Computed values

## rutile (O2Ti), Mg at the Ti position (Mg_{Ti}), charge -1, spin 1/2, about Cs symmetry, nucleus: Ti with 6 O at 1.84 to 2.08 Å, 2.08 Å from the atom with the most spin
r2SCAN on HSE06 geometries results
remark: this charge is never the stable one; in a test radical the isotropic part was over 25% off the all-electron value
isotropic ⁴⁷Ti hyperfine coupling a: 4.72 MHz
axial ⁴⁷Ti hyperfine coupling b (A∥ = a + 2b): -0.22 MHz

## monoclinic HfO2 in P2_1/c, H-Ti pair (H_{i}–Ti_{Hf}), charge 0, spin 1/2, about C1 symmetry, nucleus: Ti with 7 O at 2.08 to 2.20 Å and 1 H at 2.20 Å, part of the defect and with the most spin
r2SCAN on HSE06 geometries results
remark: transition-metal guests' couplings missed their lab check; much of the isotropic part may be the PAW potential's error; the orbital term is left out, and may be large; in a test radical the isotropic part was over 25% off the all-electron value
isotropic ⁴⁷Ti hyperfine coupling a: 26.3 MHz